First-principles data

[DFT-HSE06] tetragonal PtPdAgGa (space group P4mm): calculated band gap = 0.0 eV
[DFT-r2SCAN] rhombohedral Ga4NP2As (space group R3m): formation energy per atom = -0.3 eV per atom